Computed values

SrMnO4 (P21/c); HSE; calculated energy band gap 1.8 eV
Y4MgRu2Cu (R-3m); r²SCAN; G-modulus 30.4 GPa; tensile modulus 81.6 GPa; transverse contraction ratio 0.34; ρ_calc 6.32 g/cm3; modulus of hydrostatic compression 86.3 GPa; universal anisotropy 0.02
ScAuAl (P-62m); r²SCAN; formation energy -0.8 eV/atom
NiRhPt2 (Cmmm); r²SCAN; real part of the dielectric constant at a wavelength of 633 nm -23; Im(ε) at 633 nm 25